Simulation summary

Compound	Space group	Method	Result
Ti3Ta	I4/mmm, tetragonal	r²SCAN	DOS near EF (about ±0.2 eV) 1.454 states/eV per atom; ⟨vF⟩ 3.175 10⁵ m/s; direction-averaged Drude plasma frequency 5.390 eV; in-plane Drude plasma frequency 5.266 eV; Drude plasma energy ħω_p along the c axis 5.632 eV; direction-averaged resistivity scaling figure of merit (ρ0λ) 6.584 10⁻¹⁶ Ω m²
Al4CuTi	Cmmm, orthorhombic	MS1	DOS near EF (about ±0.2 eV) 0.459 states/eV per atom